Calculated properties

Calculations on a Ga atom (neighbours O at 1.82, 1.82, 1.88 and 1.89 Å; nearest metal Ga at 2.93 Å; 3.99 Å from the defect) at an O vacancy holding one H (charge 0; as H on metal; the missing O was bonded to 1 In, 1 Ga and 1 Zn; nearest metals In at 2.1 Å, Zn at 2.1 Å, Ga at 3.0 Å, Ga at 3.5 Å and Zn at 3.7 Å) in reduced-density amorphous InGaZnO4 (ρ = 4.75 g cm⁻³) with HSE06 on r2SCAN geometries (remark: not checked against measurements; a learned potential made the glass; this method's Ga and In couplings were 30 to 70% too small in two measured radicals; the isotropic part lacks core polarization; this form is never the stable one in HSE06) yield an a_iso for ⁶⁹Ga of 25.5 MHz, a smallest-magnitude principal value of the ⁶⁹Ga hyperfine tensor of 24.0 MHz, a ⁶⁹Ga hyperfine principal value (intermediate in magnitude) of 24.3 MHz and a ⁶⁹Ga hyperfine principal value (largest in magnitude) of 28.1 MHz. Calculations on a Ga atom (neighbours O at 1.83, 1.83, 1.85 and 1.86 Å; nearest metal Ga at 3.01 Å; 4.53 Å from the defect) at an O vacancy holding one H (charge 0; as H on metal; the missing O was bonded to 3 Ga; nearest metals Ga at 1.6 Å, Ga at 1.7 Å, Ga at 2.3 Å, Ga at 3.3 Å and Ga at 3.4 Å) in amorphous GaZnO_x (Ga/Zn = 5/1) with LAK on r2SCAN geometries (remark: not checked against measurements; a learned potential made the glass; the isotropic part lacks core polarization; this form is never the stable one in HSE06) yield an a_iso for ⁶⁹Ga of 34.0 MHz, a smallest-magnitude principal value of the ⁶⁹Ga hyperfine tensor of 32.5 MHz, a ⁶⁹Ga hyperfine principal value (intermediate in magnitude) of 32.6 MHz and a ⁶⁹Ga hyperfine principal value (largest in magnitude) of 36.9 MHz. With HSE06 on r2SCAN geometries, we obtain for a Ga atom (neighbours O at 1.87, 1.88 and 1.95 Å; H at 2.19 Å; nearest metal Ga at 2.72 Å; 1.77 Å from the defect) with the most spin in its sphere at an O vacancy holding one H (charge 0; as H on metal; the missing O was bonded to 2 In and 2 Ga; nearest metals Ga at 1.8 Å, In at 2.0 Å, In at 2.3 Å, Ga at 2.5 Å and Ga at 3.7 Å) in amorphous In-Ga oxide (In:Ga = 1:2) (remark: not checked against measurements; a learned potential made the glass; it may ionize in a larger cell; this method's Ga and In couplings were 30 to 70% too small in two measured radicals; the isotropic part lacks core polarization; this form is never the stable one in HSE06) an a_iso for ⁶⁹Ga of 3888 MHz, a smallest-magnitude principal value of the ⁶⁹Ga hyperfine tensor of 3812 MHz, a ⁶⁹Ga hyperfine principal value (intermediate in magnitude) of 3814 MHz and a ⁶⁹Ga hyperfine principal value (largest in magnitude) of 4039 MHz. With HSE06 on r2SCAN geometries, we obtain for the metal with the most spin at an O vacancy holding one H (charge 0; with one electron trapped on metals) in amorphous In-Ga-Zn oxide (In:Ga:Zn = 1:1:2) (remark: not checked against measurements; a learned potential made the glass; this method's Ga and In couplings were 30 to 70% too small in two measured radicals; the isotropic part lacks core polarization; such forms are almost never the stable ones; some sites may ionize in a larger cell; most sites have a separate and much higher structure than the next lower charge's) a mean ⁶⁹Ga Fermi-contact hyperfine coupling across 7 sites where that is Ga of 1917 MHz, an isotropic ⁶⁹Ga hyperfine coupling, lowest of 7 sites where that is Ga of 827 MHz, a maximum ⁶⁹Ga A_iso over 7 sites where that is Ga of 3760 MHz and a spread (1σ) of the ⁶⁹Ga Fermi contact coupling constant over 7 sites where that is Ga of 1219 MHz.